[Boltzmann equation in PET-MAD, on a structure that the potential relaxed and DFT didn't] Ga4O3N2 (P63/mmc), temperature: 300: mean lattice thermal conductivity κL at room temperature (BTE, machine learning potential) = 9.32 W m⁻¹ K⁻¹, lattice thermal conductivity along the most conductive direction at room temperature from the Boltzmann transport equation with a machine-learned potential = 10.66 W m⁻¹ K⁻¹, lowest directional lattice thermal conductivity at room temperature from the Boltzmann transport equation with a machine-learning interatomic potential = 6.64 W m⁻¹ K⁻¹, max/min LTC anisotropy at room temperature (MLIP-BTE) = 1.61, Tr(κL)/3 of the isotope-pure crystal at room temperature from the phonon Boltzmann equation with an ML interatomic potential = 9.50 W m⁻¹ K⁻¹, average phonon linewidth as a percentage of frequency at room temperature from a BTE calculation with a machine learning potential (MLP) = 2.88 %